Compound; Case; Method; Remark; Result
bare monoclinic-phase HfO2(-111); reaction Si2H6 → SiH3* + SiH3* (dissociative adsorption), calculated in a cell of 1.31 square nanometers; transition-state theory on rev-vdW-DF2//r2SCAN+rVV10; "r2SCAN+rVV10 missed its lab check on barriers; a barrierless path may exist; a higher saddle may lie on the way"; "log_10 k(300 °C) for barrier crossing by the adsorbed reactant (k in s⁻¹) 9.6; log_10 k(400 °C) for barrier crossing by the adsorbed reactant (k in s⁻¹) 10.3"
α-cristobalite SiO2(101) with a single-silanol surface concentration of 4.9 × 10¹⁴ cm⁻²; "reaction O-SiHMe(OEt)* + H2O → O-SiHMe(OH)* + EtOH (co-reactant's ligand exchange; following O-H* + SiHMe(OEt)2 → O-SiHMe(OEt)* + EtOH; the grafted Si is bonded to one O of the surface), calculated in a cell of 1.63 square nanometers"; transition-state theory on RPBE//r2SCAN+rVV10; "r2SCAN+rVV10 missed its lab check on barriers; a higher saddle may lie on the way"; "log_10 k(300 °C) for barrier crossing by the adsorbed reactant (k in s⁻¹) 0.3; log_10 k(400 °C) for barrier crossing by the adsorbed reactant (k in s⁻¹) 1.9"
OH-covered bixbyite In2O3(111), bridging OH site density 3.4 per nm²; "reaction O-GaCl2* + H2O → O-GaCl(OH)* + HCl (co-reactant's ligand exchange; following O-H* + GaCl3 → O-GaCl2* + HCl; the grafted Ga is bonded to one O and one OH of the surface), cell cross-section 1.78 nm² parallel to the surface"; transition-state theory on HSE06-D3(BJ)//r2SCAN+rVV10; "r2SCAN+rVV10 missed its lab check on barriers; a lower path may exist; the barrier may be largely the molecule's release from another site; the products lie above the transition state"; base-10 logarithm of the rate constant (s⁻¹) at 400 °C, with the adsorbed state as the initial state 4.3
chlorinated α-Al2O3(0001) (5.1 nm⁻² terminal Cl, 5.1 nm⁻² μ-OH); reaction O-H* + AlMe2(OiPr) → O-AlMe(OiPr)* + CH4 (first ligand exchange), cell cross-section 1.37 nm² parallel to the surface; transition-state theory on r2SCAN+rVV10; this method missed its lab check on barriers; "base-10 logarithm of the rate constant (s⁻¹) at 100 °C, with the adsorbed state as the initial state -3.4; base-10 logarithm of the rate constant (s⁻¹) at 200 °C, with the adsorbed state as the initial state -0.2; base-10 logarithm of the rate constant (s⁻¹) at 300 °C, with the adsorbed state as the initial state 1.8; base-10 logarithm of the rate constant (s⁻¹) at 400 °C, with the adsorbed state as the initial state 3.3"